Calculated properties

rock-salt MgO with 1 Be for Mg in 16 formula units, (111) film clamped to the lattice of VN, space group Cm by r2SCAN+rVV10 (remark: not checked against measurements) => strain energy relative to the stress-free cell 13.8 meV per formula unit, mean in-plane stress (positive if tensile) -7.4 GPa, imposed biaxial strain (positive if tensile) -1.91 %
perovskite BaSnO3, (111) film at -2% biaxial strain, space group R-3m by r2SCAN+rVV10 (remark: not checked against measurements) => strain energy relative to the stress-free cell 61.8 meV per formula unit, mean in-plane stress (positive if tensile) -7.2 GPa
perovskite phase of KNbO$_3$, (001) film at +1% biaxial strain, space group Amm2 by DFT-LDA (remark: not checked against measurements) => strain energy relative to the stress-free cell 6.3 meV per formula unit, mean in-plane stress (positive if tensile) 2.1 GPa
anatase-structured TiO$_2$, (100) film at +0.5% biaxial strain, space group Imma by r2SCAN+rVV10 (remark: not checked against measurements) => strain energy relative to the stress-free cell 1.7 meV per formula unit, mean in-plane stress (positive if tensile) 1.5 GPa